Calculated properties

- tetragonal ReLaK$_{2}$N$_{4}$ (100) (I$\bar{4}$), slab thickness = 12.1 Å: GGA-PBEsol ionization energy 4.08 eV
- monoclinic ZrCaGe$_{2}$O$_{7}$ (C2): GGA-PBEsol (remark: doubtful: the cell is unstable against strain in DFT) bulk modulus 123 GPa
- tetragonal Al$_{4}$RhSrSi$_{2}$ (P4/mmm), substitutional thallium on the aluminum site, 1-in-16 replacement: optB88-vdW (remark: doubtful: it includes the strain energy of another functional's geometry) substitution energy 1.80 eV
- tetragonal Mo$_{5}$NbTa$_{2}$ (I4/mmm): GGA-PBEsol bulk modulus 252 GPa
- monoclinic W$_{2}$Ta$_{3}$Hf$_{3}$C$_{8}$ (P2/m): LDA density of states within about 0.4 eV of the Fermi level 0.305 states/eV per atom
- tetragonal Zn$_{4}$Au$_{3}$MgBa$_{2}$ (P$\bar{4}$m2), substitutional cadmium on the magnesium site, 1-in-4 replacement: r²SCAN density of states within about 0.4 eV of the Fermi level 0.492 states/eV per atom
- monoclinic GaAlCa$_{2}$As$_{2}$O$_{2}$ (Cm): GGA-PBEsol formation energy -1.76 eV/atom
- Zr3SnN (Cmcm): r²SCAN density of states within about 0.4 eV of the Fermi level 0.467 states/eV per atom